Simulation summary

According to scalar-relativistic r²SCAN, a single gas-phase pair of neutral B and Y atoms (lowest-lying state found, taken as positive with the positive pole at Y) has a dipole moment (0.125 Å apart) of 0.36 D, a dipole moment (0.15 Å apart) of 0.28 D, a dipole moment (0.2 Å apart) of 0.26 D, a dipole moment (0.25 Å apart) of 0.34 D, a dipole moment (0.3 Å apart) of 0.06 D and a dipole moment (0.35 Å apart) of -0.24 D.

At the rev-vdW-DF2 level, gaseous AlI3, the monomer of Al2I6 (from the crystal with space group P21/c, 2 formula units per primitive cell) shows a dipole moment of 0.01 D and a lowest harmonic wavenumber of 61 cm-1.